Calculations on tetragonal zirconium dioxide with r2SCAN yield a DOS effective mass of electrons m_de of 0.99 m_e, a m*_e along the lightest axis of 0.68 m_e, a heaviest principal electron mass of 2.35 m_e, an energy of the next band above the CBM at the same k-point, relative to the CBM of 0.50 eV, a valence-band DOS effective mass of 8.01 m_e and a lowest hole effective mass in any crystal direction of 0.89 m_e.